r²SCAN+U run on V2SiO5 (Fddd), at 600 K finished: lattice thermal conductivity along the a axis = 8.2 W/m-K, LTC along the b-axis = 7.8 W/m-K, c-axis lattice thermal conductivity = 3.5 W/m-K
HSE06 + SOC run on Ag2AsPSe4 (P1, #1), mobile holes (h⁺) finished: 300 K Seebeck coefficient when doped to 1e+18 carriers per cubic centimeter = 639 μV K⁻¹, 300 K Seebeck coefficient when doped to 1e+19 carriers per cubic centimeter = 441 μV K⁻¹, 300 K Seebeck coefficient when doped to 1e+20 carriers per cubic centimeter = 251 μV K⁻¹, 300 K Seebeck coefficient when doped to 1e+21 carriers per cubic centimeter = 92 μV K⁻¹
PBEsol run on AlB2-type manganese diboride finished: ρ(300 K) = 27.0 μΩ-cm [experiment: resistivity 71 μΩ cm (293 K)]
r²SCAN+rVV10 run on ordered PtSe0.5S1.5 (C2/m, #12) finished: vib. free energy (50 K) = 42 meV/atom, vib. free energy (100 K) = 40 meV/atom, vib. free energy (200 K) = 26 meV/atom, vib. free energy (298 K) = 2 meV/atom, vib. free energy (600 K) = -110 meV/atom, vib. free energy (1000 K) = -319 meV/atom
r2SCAN run on Ca3Cu2Zn2P4 (P-3m1, #164), evaluated at temperature T = 300 K finished: lattice thermal conductivity along the a axis = 7.0 W/m-K, LTC along the b-axis = 7.0 W/m-K, c-axis lattice thermal conductivity = 3.5 W/m-K
HSE06 + SOC run on elpasolite Cs2NaYBr6 (Fm-3m, #225), n-type carriers finished: 900 K Seebeck coefficient when doped to 1e+18 carriers per cubic centimeter = -783 μV K⁻¹, 900 K Seebeck coefficient when doped to 1e+19 carriers per cubic centimeter = -585 μV K⁻¹, 900 K Seebeck coefficient when doped to 1e+20 carriers per cubic centimeter = -387 μV K⁻¹, 900 K Seebeck coefficient when doped to 1e+21 carriers per cubic centimeter = -192 μV K⁻¹
HSE06 + SOC run on K2ZnSi2O6 (C2221), holes (remark: The holes are so heavy that they may hop rather than move in bands, which the calculation assumes) finished: 300 K Seebeck coefficient when doped to 1e+18 carriers per cubic centimeter = 743 μV K⁻¹, 300 K Seebeck coefficient when doped to 1e+19 carriers per cubic centimeter = 545 μV K⁻¹, 300 K Seebeck coefficient when doped to 1e+20 carriers per cubic centimeter = 348 μV K⁻¹, 300 K Seebeck coefficient when doped to 1e+21 carriers per cubic centimeter = 162 μV K⁻¹
r²SCAN+rVV10 run on ScPSe4 (C2/m, #12) finished: root-mean-square displacement of scandium atoms along a at 298 K = 0.104 Å, rms displacement of Sc along the b axis at 298 K = 0.111 Å, 298 K rms displacement ⟨u_c²⟩^(1/2) of scandium atoms = 0.140 Å, root-mean-square displacement of phosphorus atoms along a at 298 K = 0.093 Å, rms displacement of P along the b axis at 298 K = 0.120 Å, 298 K rms displacement ⟨u_c²⟩^(1/2) of phosphorus atoms = 0.122 Å
r2SCAN run on Cu2MgO4 (I4_1/a, #88) finished: averaged Cu self-IFC = 429 N/m, averaged Mg self-IFC = 82 N/m, averaged O self-IFC = 238 N/m
r2SCAN run on Ca2GaGeN (P2_1/m, #11) finished: ion-clamped dielectric constant = 11.4, lattice contribution to the static dielectric constant = 10.5, n = 3.38, optical birefringence = 0.905, sub-bandgap reflectance = 0.295, electronic dipole polarizability = 18.7 Å³ per formula unit
r2SCAN run on LuScO3 (P63cm) finished: 1D u_rms(Lu) at 0 K = 0.030 Å, 1D u_rms(Sc) at 0 K = 0.039 Å, 1D u_rms(O) at 0 K = 0.054 Å
r²SCAN+U run on Mn3WO6 (R3, #146), evaluated at temperature T = 300 K finished: heat-carrier mean free path (median) = 36 nm, median v_g (heat carriers) = 2.8 km/s, median τ of heat-carrying phonons = 9.4 ps